DFT results

* Ti2Rh2Co2ZnAl in P-4m2: r2SCAN volume 13.0 Å3/atom
* CrPt<sub>5</sub>As in P4/mmm, #123: WC DOS within ~0.2 eV of E<sub>F</sub> 0.836 states/eV per atom, near-E<sub>F</sub> spin polarization 76.55 %, largest local spin magnetic moment μ<sub>spin</sub> 2.887 μ_B
* IrRu<sub>4</sub>Ag<sub>3</sub> in P3m1, #156: r2SCAN (remark: doubtful: it includes the strain energy of another functional's geometry) E<sub>f</sub> 0.12 eV/atom
* Ag3Al5 in Cm: EAM (force field) volume 16.7 Å3/atom
* Ga<sub>3</sub>BP<sub>4</sub> in P-4m2, #115, ordered Pmm2 structure: PBEsol volume 17.7 Å3/atom
* Rh<sub>8</sub>Ir in I4/mmm, #139, at 4 GPa: r2SCAN lattice constant a 8.047 angstrom, cell length c 3.793 angstrom, ρ<sub>calc</sub> 13.73 g/cm³, mean nearest-neighbour (NN) spacing 2.672 angstrom, average nearest-neighbor distance at the 12-coordinate Ir site 2.675 angstrom
* NaSr<sub>2</sub>Fe<sub>2</sub>N<sub>3</sub> in Cc, #9: r2SCAN average nearest-neighbor distance at the 5-coordinate Sr site 2.727 angstrom
* CTe<sub>2</sub> in P4<sub>2</sub>/mnm, #136, at 0.5 GPa: HSE06+D3 calculated VBM–CBM gap 1.25 eV
* PuF<sub>3</sub> in P6<sub>3</sub>/mmc, #194: PBE0-1/3 net magnetic moment μ 1.25 μ_B/atom
* C<sub>10</sub>H<sub>24</sub>P<sub>2</sub>O<sub>4</sub> in C2/m, #12, uniaxially strained by +2% along [001], zero transverse strain: LDA calculated VBM–CBM gap 3.24 eV
* NbAlCo in P6<sub>3</sub>/mmc, #194: HSE06 calculated VBM–CBM gap 0.00 eV
* NbNi2Al5 in I4/mmm: HSE06 DOS within ~0.2 eV of E<sub>F</sub> 0.182 states/eV per atom, G<sub>VRH</sub> 97.05 GPa, Hill Young's modulus E<sub>H</sub> 238.4 GPa, C<sub>11</sub> 278.1 GPa, C<sub>12</sub> 66.70 GPa, C<sub>13</sub> 93.04 GPa
* Li2SnF6 in R3, on the lattice of Li2PbF6: PBEsol C<sub>33</sub> 46.35 GPa, C<sub>44</sub> 12.80 GPa, Poisson's ratio (Voigt–Reuss–Hill average) 0.236, v<sub>L</sub> (polycrystal) 3.725 km s⁻¹, S-wave velocity of the polycrystalline material 2.188 km s⁻¹, Debye temperature from elastic wave velocities 310.7 K
* AlSiO<sub>3</sub> in P-31m, #162, (0001)-plane biaxial strain: +1.5%: PBEsol electron effective mass m* 0.46 m_e
* C<sub>10</sub>ZnMn<sub>2</sub>O<sub>10</sub> in P-1, #2: r²SCAN+rVV10 hole effective mass (harmonic mean over directions) 4.258 m_e
* MAX-phase Ti<sub>2</sub>AlN: vdW-DF3-opt1 DOS within ~0.2 eV of E<sub>F</sub> 0.467 states/eV per atom
* CaIn<sub>2</sub>Te<sub>4</sub> in I422, #97: SCAN calculated E<sub>g</sub>^dir 1.197 eV
* Cr5AlSi4 in P4/mmm: r2SCAN ρ<sub>calc</sub> 5.354 g/cm³, mean nearest-neighbour (NN) spacing 2.503 angstrom, lattice constant a 2.957 angstrom, cell length c 14.17 angstrom, avg. 1NN shell distance (Cr site) 2.660 angstrom
* Mg<sub>2</sub>Al in P2<sub>1</sub>/m, #11: r2SCAN E<sub>f</sub> 0.04 eV/atom
* V2Rh in I4/mmm: optB86b-vdW calculated VBM–CBM gap 0.00 eV
* Pt2NiSi3 in R3m, -1% biaxial strain in the (11-20) plane: HSE06 DOS within ~0.2 eV of E<sub>F</sub> 0.289 states/eV per atom, strain energy per atom 1.864 meV/atom, mean in-plane stress (negative in compression) -1.790 GPa
* BaSb in C2/m, #12: PBEsol v<sub>L</sub> (polycrystal) 3.041 km s⁻¹, S-wave velocity of the polycrystalline material 1.661 km s⁻¹, Debye temperature from elastic wave velocities 163.8 K
* Ga2Al6N6AsP in Cm, +3% uniaxial strain along [100]: r2SCAN strain energy per atom 9.628 meV/atom, uniaxial stress σ (positive in tension) 8.092 GPa
* B3N2P in Fmm2, at 3 GPa: rev-vdW-DF2 volume 10.6 Å3/atom